Crystal; Symmetry; Functional; Result
AlCd2NaS4; I-42m; HSE06; "second-order elastic constant C13 45.14 GPa; second-order elastic constant C33 52.57 GPa; second-order elastic constant C44 27.31 GPa; isotropic Poisson ratio (VRH) 0.347; longitudinal wave speed cL in a polycrystal 4.639 km s⁻¹; S-wave velocity of the polycrystalline material 2.246 km s⁻¹"
YFrSe2; R-3m; HISS; "second-order elastic constant C13 22.57 GPa; second-order elastic constant C33 79.40 GPa; second-order elastic constant C44 23.33 GPa; isotropic Poisson ratio (VRH) 0.249; longitudinal wave speed cL in a polycrystal 3.464 km s⁻¹; S-wave velocity of the polycrystalline material 2.004 km s⁻¹"
BaKSF; P4/nmm; PBEsol; "second-order elastic constant C13 26.19 GPa; second-order elastic constant C33 55.69 GPa; second-order elastic constant C44 13.61 GPa; isotropic Poisson ratio (VRH) 0.314; longitudinal wave speed cL in a polycrystal 3.838 km s⁻¹; S-wave velocity of the polycrystalline material 1.998 km s⁻¹"
Rh4MnTa3; I4/mmm; PBEsol; "second-order elastic constant C13 200.9 GPa; second-order elastic constant C33 406.7 GPa; second-order elastic constant C44 134.0 GPa; maximum local spin moment 2.686 μB; isotropic Poisson ratio (VRH) 0.315; longitudinal wave speed cL in a polycrystal 5.135 km s⁻¹"
In2ZnY; P4/mmm; PBEsol; "second-order elastic constant C13 44.06 GPa; second-order elastic constant C33 122.5 GPa; second-order elastic constant C44 51.36 GPa; direction-averaged Drude plasma frequency 5.257 eV; intraband plasma energy for polarisation parallel to the basal plane 5.301 eV; Drude ħω_p (c-axis component) 5.167 eV"
CdBaAsH; P4/nmm; HSE06; "second-order elastic constant C13 25.19 GPa; second-order elastic constant C33 41.22 GPa; second-order elastic constant C44 28.22 GPa; isotropic Poisson ratio (VRH) 0.233; longitudinal wave speed cL in a polycrystal 3.515 km s⁻¹; S-wave velocity of the polycrystalline material 2.075 km s⁻¹"
SnAu2Ti; P4/mmm; PBEsol; "second-order elastic constant C13 118.5 GPa; second-order elastic constant C33 185.8 GPa; second-order elastic constant C44 49.23 GPa; direction-averaged Drude plasma frequency 4.278 eV; intraband plasma energy for polarisation parallel to the basal plane 4.044 eV; Drude ħω_p (c-axis component) 4.712 eV"
PdKCsH2; I4mm; PBEsol; "second-order elastic constant C13 10.24 GPa; second-order elastic constant C33 16.18 GPa; second-order elastic constant C44 3.09 GPa; isotropic Poisson ratio (VRH) 0.324; longitudinal wave speed cL in a polycrystal 2.375 km s⁻¹; S-wave velocity of the polycrystalline material 1.211 km s⁻¹"